1. polar orthorhombic (Pca21) ZrO2 with Ce on 12.5% of the cation sites, clamped to the polar phase's (111) plane at 0% biaxial strain, in its own lowest orientation, one quasi-random Zr28Ce4O64 cell: r2SCAN+rVV10 mean Bader charge on Ce atoms 2.41 e, mean Bader charge on Zr atoms 2.69 e, mean Bader charge on O atoms -1.33 e